Calculations on the point defect Zn_Se in beta-indium(II) selenide (substitution level 1/16) with optB86b-vdW yield a calculated highest occupied to lowest unoccupied eigenvalue gap of 0.000 eV.

Calculations on the point defect Y_Sb (6-fold site) in Sb4Te3 (R-3m, no. 166) (substitution level 1/16) with HSE06 yield a calculated highest occupied to lowest unoccupied eigenvalue gap of 0.111 eV.

Calculations on the neutral point defect V_Br (site 2 of 3) in ZrBr2Cl (Amm2, no. 38) (32-atom host supercell) with r2SCAN+rVV10 yield a calculated highest occupied to lowest unoccupied eigenvalue gap of 0.000 eV.

Calculations on a neutral Zn vacancy in MgCd2ZnO4 (P1) (32-atom cell) with r2SCAN0 yield a calculated highest occupied to lowest unoccupied eigenvalue gap of 1.384 eV, a total spin magnetic moment of the cell of 2 μ_B and a largest atomic spin magnetic moment of 0.711 μ_B.

With r2SCAN+SOC, we obtain for the point defect As_Sn (site 3 of 6) in SiSn (Pm, no. 6) (substitution level 1/12) a calculated highest occupied to lowest unoccupied eigenvalue gap of 0.000 eV.

With HSE06, we obtain for the point defect Au_Cu (site 2 of 2) in copper zinc tin sulphide (Cu2ZnSnS4) (I-4, no. 82) (substitution level 1/8) a calculated highest occupied to lowest unoccupied eigenvalue gap of 1.233 eV.

Calculations on the point defect Si_Sb (site 2 of 3) in Sb3Te2S (P-3m1, no. 164) (substitution level 1/18) with LDA yield a calculated highest occupied to lowest unoccupied eigenvalue gap of 0.000 eV.

With optB86b-vdW, we obtain for the neutral point defect V_Li (12-fold site) in Li7AuN2 (Cmmm, no. 65) (40-atom host supercell) a calculated highest occupied to lowest unoccupied eigenvalue gap of 0.043 eV.

Calculations on the neutral point defect V_P (site 2 of 5) in Al8P7As (Amm2, no. 38) (32-atom host supercell) with rMGGAC yield a calculated highest occupied to lowest unoccupied eigenvalue gap of 0.000 eV.

Calculations on the point defect Sn_P in Sr3Ca3As4P2 (P-62m, no. 189) (substitution level 1/6) with r2SCAN yield a calculated highest occupied to lowest unoccupied eigenvalue gap of 0.000 eV.

Calculations on the neutral point defect Al_i in In4AlP4Sb (Cm, no. 8) (30-atom host supercell) with SCAN+rVV10 yield a calculated highest occupied to lowest unoccupied eigenvalue gap of 0.000 eV.

With r2SCAN, we obtain for the point defect Sb_S in Hg4SSe3 (P3m1, no. 156) (substitution level 1/4) a calculated highest occupied to lowest unoccupied eigenvalue gap of 0.000 eV.

Calculations on a neutral Mo interstitial in W3MoS2Se6 (P-6m2) (36-atom cell) with r2SCAN+rVV10 yield a calculated highest occupied to lowest unoccupied eigenvalue gap of 0.000 eV.

With r2SCAN, we obtain for the point defect Cu_W in hexagonal tungsten silicide (P6_222, no. 180) (substitution level 1/9) a calculated highest occupied to lowest unoccupied eigenvalue gap of 0.000 eV.

Calculations on PbSnSe2 (P-1, no. 2) with HSE06 yield a calculated highest occupied to lowest unoccupied eigenvalue gap of 0.175 eV.

Calculations on the point defect Ge_Se in copper zinc tin selenide (Cu2ZnSnSe4) (I-42m, no. 121) (doped with 12.5% germanium) with r2SCAN yield a calculated highest occupied to lowest unoccupied eigenvalue gap of 0.000 eV.